Simulation summary

At the LDA level, InAlTeS2 in Cm (remark: doubtful: it includes the strain energy of another functional's geometry) shows an enthalpy of formation of -0.64 eV atom⁻¹. According to PET-MAD-S 1.6 (machine-learned potential), ordered Hg0.25Cd0.75S0.75Te0.25 in R3m has an enthalpy of formation of -0.62 eV atom⁻¹. At the HSE06 level, CoCu4Al5 in C2/m shows an enthalpy of formation of -0.21 eV atom⁻¹. At the PET-OMat-S (machine-learned potential) level, CrMoIr2 in P2/m shows an enthalpy of formation of -0.26 eV atom⁻¹. At the PET-MAD-S 1.6+D3(BJ) (machine-learned potential) level, carbon tetrafluoride in Fdd2 shows an enthalpy of formation of -2.04 eV atom⁻¹. At the MACE-MPA-0 (machine-learned potential) level, B7NP6 in R3m shows an enthalpy of formation of -0.32 eV atom⁻¹. According to PBEsol, Hf2Ni4ZnGa in P-31m has an enthalpy of formation of -0.54 eV atom⁻¹. According to r²SCAN, Mo4Ru3Ni3 in P3m1 has an enthalpy of formation of 0.24 eV atom⁻¹. At the PBEsol level, Ti3MoCo2Cu2 in P4mm shows an enthalpy of formation of -0.14 eV atom⁻¹. At the PET-OMat-S (machine-learned potential) level, RuAl5 in P4/mmm shows an enthalpy of formation of -0.21 eV atom⁻¹. According to HSE06, Mg3Zn3S4Se2 in P3m1 has an enthalpy of formation of -1.19 eV atom⁻¹. As measured, BaTiO3 (P4mm) has a formation enthalpy of -1659.8 kJ/mol (298 K). According to SOGGA, tetragonal perovskite barium titanate has an enthalpy of formation of -3.21 eV atom⁻¹. According to SevenNet-l3i5 (machine-learned potential), FeGe4S2Te3 in Cm has an enthalpy of formation of -0.05 eV atom⁻¹. At the PBEsol level, ScPtCuAl in F-43m shows an enthalpy of formation of -0.81 eV atom⁻¹. According to HSE06, Mo2OsTe4 in P-1 has an enthalpy of formation of -0.34 eV atom⁻¹. According to r²SCAN, Sc2Sn in P4/nmm has an enthalpy of formation of -0.67 eV atom⁻¹.